{"formula": "Co₃Pd₅", "sg": "P4/mmm", "xc": "EAM (force field)", "volume [Å³/atom]": 13.6}
{"formula": "InAu₂Sb", "sg": "P4/mmm", "case": "-0.5% [100] uniaxial strain", "xc": "GGA-PBEsol", "remark": "doubtful: the k-mesh, or the interpolation on it, may be too coarse", "E_strained − E_unstrained [meV/atom]": 0.088, "applied uniaxial stress (σ > 0 for tension) [GPa]": -0.175}
{"formula": "ZrCu₄Cd", "sg": "F4̄3m", "case": "in the unit cell of ZrCu₄Zn", "xc": "SCAN", "near-Fermi-level density of states (DOS, window half-width ≈ 0.2 eV) [states/eV per atom]": 0.173}
{"formula": "V3Cr3Ge2", "sg": "R32", "case": "+1.6% biaxial strain in the (0001) plane, other dimensions held", "xc": "GGA-PBEsol", "calculated bandgap energy [eV]": 0.00}
{"formula": "Nb2W5", "sg": "R-3m", "xc": "r²SCAN", "unit-cell edge length a [Å]": 4.526, "c-axis length [Å]": 19.47, "mass density [g/cc]": 15.94, "average nearest-neighbor distance [Å]": 2.744, "smallest first-neighbour distance of niobium [Å]": 2.774, "largest Nb–ligand distance in the first coordination shell [Å]": 2.827}
{"formula": "LiNbO3-type ZnSnO3", "sg": "R3c", "case": "-0.75% biaxial strain in the (11-20) plane", "xc": "HSE", "conduction-band effective mass [mₑ]": 0.24}
{"formula": "C₁₈H₄F₄N₄S₄", "sg": "P1̄", "case": "under an applied pressure of 1.5 GPa", "xc": "r2SCAN+rVV10", "remark": "doubtful", "conduction-band effective mass [mₑ]": 1.56}
{"formula": "Sc2Sb4O8BrCl", "sg": "I4/mmm", "xc": "GW (G0W0 from HSE06)", "calculated smallest direct gap [eV]": 2.808}
{"formula": "CAuClSe", "sg": "Cmcm", "case": "-1.5% biaxial strain in the (010) plane", "xc": "rVV10", "calculated bandgap energy [eV]": 1.45}
{"formula": "Pd₆AgAl₂", "sg": "Fmmm", "xc": "HSE12", "calculated bandgap energy [eV]": 0.00}
{"formula": "Zr2TiS6", "sg": "P-31m", "case": "P-31m order with 33% unlike pairs", "xc": "rev-vdW-DF2", "E_form [eV/atom]": -1.61}
{"formula": "Al₄NAs₃", "sg": "Amm2", "xc": "r²SCAN", "volume [Å³/atom]": 19.2}